DFT results

hexagonal Y1 Zr1 (P-6m2, No. 187)
functional: PET-MAD-S 1.6 (machine-learned potential)
remark: without LO-TO splitting
highest optical phonon frequency at Γ: 154 cm^-1

orthorhombic Ir1 O4 Ti1 (Cmmm, No. 65)
functional: MACE-MPA-0 (machine-learned potential)
remark: without LO-TO splitting
highest optical phonon frequency at Γ: 664 cm^-1